First-principles data

* NaBa3N (P63/mmc): PET-OMat-S (machine-learned potential) volume 44 Å³/atom
* PtNb₂ (I4/mcm, #140): HSE06 (remark: doubtful: it includes the strain energy of another functional's geometry) formation energy -0.5 eV/atom
* AlZn₂Ca₄ (R-3m, #166), Hg atom occupying an Al lattice site, 1 out of 4: PBEsol density of states within about 0.4 eV of the Fermi level 0.676 states/eV per atom
* IrCo6 (P-6m2): PET-OMat-S (machine-learned potential) shear modulus (Hill average) 102.8 GPa, Young's modulus (Hill average) 260.8 GPa, elastic constant C11 350.4 GPa, elastic constant C12 131.3 GPa, elastic constant C13 96.80 GPa, elastic constant C33 341.9 GPa
* Ru2CuAl3 (P4/mmm): mBEEF (remark: doubtful: the average over energy may be far from the value at the Fermi level itself, and can even change the other way) density of states within about 0.4 eV of the Fermi level 0.333 states/eV per atom
* Sr3HfNb2O9 (P4/mmm): r2SCAN+rVV10 density of states within about 0.4 eV of the Fermi level 0.171 states/eV per atom
* AlWO₄ (C2/m, #12), Au atom occupying a W lattice site, 1 out of 6: LDA net spin moment of the cell 1 μB, largest spin moment on one atom 0.479 μB
* Pt₂SrAs₂ (P2₁/c, #14): r2SCAN volume 20 Å³/atom